First-principles data

1. Cu3Au-type PdCu₃: DFT (PBEsol) DOS within ~0.2 eV of EF 0.382 states/eV per atom
2. A15 Nb3Pt in Pm-3n, -1% uniaxial strain along [110]: DFT (PBE) DOS within ~0.2 eV of EF 1.209 states/eV per atom